Calculated properties

bare Ge(100), with buckled dimers (p(2×2)), Si atom (in Cl5Si2; bonded to 2 Cl and Si, and to Ge of the surface) of reacted Si2Cl6 (split into Cl5Si2 (on Ge) and Cl (on Ge)), coverage 0.78 per nm² / r²SCAN on r²SCAN+rVV10 geometries (remark: other products may be lower) / net Bader charge of the silicon atom in the ground state: 1.55 e / final-state Bader charge of Si, including the core-hole charge: 0.58 e / increase in the adsorbate's Bader electron population with the core hole (an overestimate of the charge transfer): 0.65
clean Ge0.875Sn0.125(001)-(2×1) at the in-plane lattice constant of Ge (−1.9% strain), reaction SiH3CH3(g) → SiH2CH3* + H* (dissociative adsorption) at the two atoms of one dimer (bare Ge and bare Ge), surface supercell of 2.56 nm² / HSE06-D3(BJ)//r²SCAN+rVV10 (remark: not checked against measurements; one random arrangement of the alloy) / E_ads before reaction (negative = bound): -0.62 eV / E(product) − E(separated reactants): -1.51 eV
adsorbate-free W (110) facet, C atom (bonded to 2 H and C, and to 3 W of the surface) of intact adsorbed C2H4, adsorbate coverage of 0.88 per nm² / RPBE ΔSCF on r²SCAN+rVV10 geometries (remark: not checked against measurements) / EB(C 1s) + Φ(adsorbate-free surface) − EB(C 1s, C bonded to 2 H and C in C2H4 gas): -1.51 eV
amorphous SiOC (9 at.% C, no H, modeled as Si42C10O64), reaction Si-O + H2S → Si-SH + H-O of one molecule with one Si-O bond, scissile bond of 1.68 Å chosen to give a low-energy transition structure, attacked Si center bearing 3 O and 1 C, departing O 2-fold coordinated by Si with a bond angle of 125° / rev-vdW-DF2 on r²SCAN+rVV10 geometries (remark: the same calculation in r2SCAN+rVV10 missed its lab check on reaction energies; the glass is a bond-switching model) / reaction energy ΔE referenced to the isolated molecule and the bare glass, negative if favorable: -0.51 eV
a-InGaZnO (In:Ga:Zn = 2:3:1), O atom (bonded to 3 In and 1 Ga; 2.66 Å from the defect) at an O vacancy (charge +2; the missing O was bonded to 2 In and 2 Ga; nearest metals Ga at 2.4 Å, In at 2.5 Å, Ga at 2.6 Å, In at 2.9 Å and In at 3.6 Å) / r2SCAN meta-GGA (remark: not checked against measurements; a learned potential made the glass; without the cell's charged background, about 0.2 eV higher per unit of positive charge; with the core hole its sign may differ) / initial-state O 1s core-level shift (CLS) from the mean O binding energy in the defect-free film: 0.38 eV / initial-state contribution to the O 1s binding energy shift, referenced to the same atom with no defect present: 0.42 eV
amorphous InGaZnO4 with 6.9 OH/nm², band of the rock of CH3 bonded to Al (the lower in wavenumber of 2 such; 2 modes per cell) at the reacting site after the step O-H* + AlMe3 → O-AlMe2* + CH4, simulation cell of 1.2 nm² / r²SCAN+rVV10 (remark: such values missed their lab check in r2SCAN+rVV10; one small patch, and a learned potential made the glass; the product may have lower forms) / lowest harmonic frequency in the band: 581 cm^-1 / upper end of the band's harmonic frequency range: 609 cm^-1 / ν̃_harm (E ⊥ surface): 609 cm^-1 / harmonic wavenumber for an electric field parallel to the surface: 599 cm^-1
hydroxylated monoclinic ZrO2(001), with 7.5 bridging OH per nm², O atom (in C4H13HfN2O; bonded to H and Hf, and to Zr of the surface) of the adsorbed product of the step O-Hf(NMe2)3* + H2O → O-Hf(NMe2)2(OH)* + HNMe2 (earlier: Hf(NMe2)4 binds at O-H and loses NMe2 as HNMe2), coverage 0.93 per nm² / PBEsol ΔSCF on r²SCAN+rVV10 geometries (remark: not checked against measurements; the product may have lower forms) / O 1s CLS relative to O coordinated to 2 H in an isolated H2O molecule: -3.19 eV
O abstraction from HCOOH* to give CHOH* and O* on Mo(321) bearing 1.2 PhEt per nm², 1.67 nm² cell, PhEt: ethylbenzene / rev-vdW-DF2 (remark: this method missed its lab check on clean surfaces' barriers; the clean surface's cell may differ in width) / ΔΔE_TS (covered − clean, each vs. gas phase): -0.04 eV
amorphous In-Ga-O with In:Ga = 1:2, Ga atom (bonded to 4 O at 1.78 to 1.93 Å), quenched structure 4, no defects / HSE06 on r²SCAN geometries (remark: such values missed their lab check; a learned potential made the glass) / ⁷¹Ga QCC (C_Q): 21.4 MHz
the reaction SiClI2* → SiClI* + I* on Si/Ti-terminated Ti5Si3(0001) / RPBE//rev-vdW-DF2 (remark: the program warned about an electronic state) / barrier height from the adsorbed reactant to the transition state: 0.61 eV
GaN, layered hexagonal, buckling suppressed by constraint, cation-site dopants Mg (8.33%) and Si (8.33%), Ga40Mg4Si4N48 SQS supercell, one configuration, coherent with wurtzite (0001) at +2% biaxial strain / r²SCAN+rVV10 / effective coordination number of N: 3.3 / average bond length of N: 1.885 Å
gallium aluminum phosphide Ga3AlP4 (space group No. 215), H_P defect, chemically ordered alloy / HSE06 hybrid DFT / nearest-neighbour H–Al distance, charge state +2: 1.67 Å / displacement of H from the lattice site in charge state +2: 0.58 Å / nearest-neighbour H–Ga distance, charge state 0: 1.80 Å / displacement of H from the lattice site in charge state 0: 1.23 Å / nearest-neighbour H–Ga distance, charge state -1: 1.63 Å / displacement of H from the lattice site in charge state -1: 1.18 Å